First-principles data

an O vacancy with added 2 H near the interface of Si4O5N2 on Si(001), 1.5 Å into the amorphous Si4O5N2 from interface 1 / r2SCAN (remark: one site in one model; a metastable level in HSE06; the passivant doesn't stay bonded at the defect; its depth differs with its charge; the same calculation in HSE06 missed its lab check) / transition level above valence band of Si (+2/+1): 0.48 eV
gold substituting for silicon with added hydrogen close to the interface between SiO2 and Si(001), z = 3.6 Å into Si, with z = 0 at interface 1 / TASK (remark: one site in one model; one charge is only metastable; not checked against measurements) / transition level above valence band of Si (+1/0): -0.34 eV / transition level above valence band of Si (-1/-2): 1.24 eV
V_Si + 3 H near the HfO2/Si(001) interface, 3.1 Å deep in Si, interface 1, top HfO2/Si(001) interface / TASK (remark: one site in one model; the same calculation in HSE06 missed its lab check) / transition level above valence band of Si (+1/0): 0.11 eV / transition level above valence band of Si (0/-1): 0.88 eV
O vacancy near the interface of Hf0.5Zr0.5O2/SiO2 on Si(001), interface 2 (first one between SiO2 and Hf0.5Zr0.5O2), 0.1 Å into a-Hf0.5Zr0.5O2 / r2SCAN (remark: one site in one model; one charge is only metastable; the glass itself may hold the carrier; the same calculation in HSE06 missed its lab check) / transition level above valence band of Si (0/-1): 0.93 eV